Calculated properties

## Mg$_{2}$PbGeP$_{2}$As$_{2}$ (C2, #5)
DFT-r2SCAN results
remark: doubtful
electron effective mass m*: 0.11 mₑ